DFT results

NiIr2 (P-3m1), on the lattice of RuIr2 by optB88-vdW → density of states within about 0.2 eV of the Fermi level 1.434 states/eV per atom, mean Fermi velocity 3.640 10⁵ m/s, spin polarisation near the Fermi level -17.97 %, largest spin moment on one atom 0.351 μB
monoclinic Ag1 Cu1 Ga2 S2 Te2 (C2), cell parameters taken from AgCuIn2S2Te2 by r2SCAN (remark: without LO-TO splitting) → highest zone-center phonon frequency 259 cm⁻¹
orthorhombic B3 N2 P1 (Imm2) by SCAN+rVV10 → volume 8 Å³ per atom
rhombohedral Ga1 O2 Sn1 (R-3m) by SevenNet-0 (machine-learned potential) → formation energy -1.4 eV per atom
orthorhombic As2 Ba1 Ca1 Sr1 (Cmc21) by r2SCAN → density 4.076 g/cm³, mean distance to the nearest neighbour 3.033 Å, lattice constant a 4.729 Å, lattice constant b 18.36 Å, lattice constant c 7.787 Å, mean distance from the Ca site to its 4 nearest neighbours 2.910 Å
trigonal Al1 In1 N4 Sc2 (P3m1) by LDA+SOC → bulk modulus 161 GPa
rhombohedral Bi3 Cd2 K1 Mg2 (R-3m) by PET-OMat-S (machine-learned potential) → shear modulus (Hill average) 10.34 GPa, Young's modulus (Hill average) 26.97 GPa, elastic constant C11 45.74 GPa, elastic constant C12 22.50 GPa, elastic constant C13 11.81 GPa, elastic constant C33 30.75 GPa
tetragonal Al1 Cr2 Mn3 (P4/mmm), under biaxial strain of +3% in the (001) plane by HSE06 → volume 12 Å³ per atom
trigonal Al2 As1 B1 P2 (P3m1), under biaxial strain of -1.5% in the (10-10) plane by PET-MAD-S 1.6+D3(BJ) (machine-learned potential) → energy relative to the unstrained cell 5.725 meV/atom, mean in-plane stress, positive in tension -3.394 GPa
TiRuCu2 (P4/mmm) by r2SCAN → resistivity times mean free path, ρλ (in the basal plane) 41.15 10⁻¹⁶ Ω m², resistivity times mean free path, ρλ (along c) 28.13 10⁻¹⁶ Ω m²
orthorhombic Cs1 Na1 S2 (Imm2) by LDA (remark: without LO-TO splitting) → highest zone-center phonon frequency 477 cm⁻¹
triclinic Cs1 H4 Rb3 Se4 (P1), uniaxial strain ∥ [100]: -2% by PET-OMat-S (machine-learned potential) → energy relative to the unstrained cell 0.895 meV/atom, uniaxial stress, positive in tension -0.474 GPa
Bi3InS6 (R3m), +4.5% biaxial strain in the (0001) plane, other dimensions held by rVV10 → energy relative to the unstrained cell 36.49 meV/atom, mean in-plane stress, positive in tension 4.553 GPa
rhombohedral B2 Ga2 In1 P5 (R3m) by PBEsol → shear modulus (Hill average) 53.07 GPa, Young's modulus (Hill average) 134.1 GPa, elastic constant C11 150.0 GPa, elastic constant C12 56.82 GPa, elastic constant C13 52.63 GPa, elastic constant C33 240.4 GPa
tetragonal Co2 Hf1 Si2 (I4/mmm), +3.6% [100]/[001] shear strain by MACE-MPA-0 (machine-learned potential) → lowest optical phonon at the zone centre (negative if imaginary) 95.13 cm⁻¹
monoclinic Cd1 Hg1 Se3 Zn1 (Cc), uniaxial ε_[010] = +2%, ε_⊥ = 0 by PET-OMat-S (machine-learned potential) (remark: without LO-TO splitting) → highest zone-center phonon frequency 186 cm⁻¹